{"formula": "BaLaNiBiO6", "sg": "Cm", "case": "neutral Ba vacancy, cell size N_atoms = 40", "xc": "hybrid DFT (HSE06)", "calculated energy gap between occupied and unoccupied states [eV]": 0.000}